DFT results

1. rhombohedral NaFeO2 (sodium ferrite) [R-3m], (11-20)-oriented surface, 5.7 Å film: WC average DOS within approximately ±0.2 eV of the Fermi level 0.652 states/eV per atom, DOS spin polarization near E_F -4.96 %, maximum local spin moment 3.151 μB
2. 1T-hafnium diselenide [P-3m1]: LDA cell volume per atom 23.3 Å³/atom
3. CuPt-ordered InAlP2 [R3m], (11-20) surface, 4.0 Å film: MACE-MPA-0 (machine-learned potential) surface energy σ 0.57 J/m²
4. monoclinic In6Te4SeS [Cm]: PBE+D3(BJ) conduction-band effective mass 0.13 m_e
5. orthorhombic Pd5PtGe3 (010) [Amm2], 17.3 Å film: PBEsol surface energy σ 1.53 J/m²
6. orthorhombic RhPtPb4 (110) [Cmme], 10.1 Å film: PBE average nearest-neighbor distance 2.817 Å, separation of the film's two opposite outermost atomic planes 9.448 Å, shortest interatomic contact 2.720 Å
7. wurtzite aluminum nitride [P63mc], neutral O_i center, 36-atom cell, Al-rich: SevenNet-0 (machine-learned potential) E_f 1.45 eV
8. trigonal HgZnSSe (11-20) [P3m1], 6.0 Å film: HSE06 calculated direct gap E_g,dir 2.522 eV
9. tetragonal ZnGeP2 (ZGP) [P-4m2], neutral Li_i center, 32-atom cell: PBEsol calculated gap between the highest occupied and lowest unoccupied levels 0.000 eV
10. trigonal Al2NP [P3m1]: r2SCAN (remark: doubtful: it includes the strain energy of another functional's geometry) heat of formation -0.84 eV/atom
11. trigonal Sn2PtSe6 [P-3m1], Hf_Sn center, 1 in 8: PET-OMat-S+D3(BJ) (machine-learned potential) energy of substitution -2.44 eV
12. monoclinic Pb4SnSe5 [C2/m], neutral V_Pb center (site 2 of 2), 30-atom cell: PBEsol average outward breathing displacement of the defect's nearest neighbours 0.068 Å, displacement d_max of the most displaced host atom 0.123 Å
13. α-NaVO3 [C2/c], (001) surface, 11.1 Å film: LDA electron affinity χ 4.25 eV
14. trigonal AsSbCl3I3 [P3]: LDA calculated direct gap E_g,dir 2.576 eV
15. rhombohedral AgCu3O2 [R-3m]: MACE-MPA-0 (machine-learned potential) lowest zone-center optical phonon frequency (negative if imaginary) 57.33 1/cm
16. rhombohedral SbAs3 [R3m]: PET-OMat-S (machine-learned potential) highest zone-center phonon frequency of the computed cell 229.7 1/cm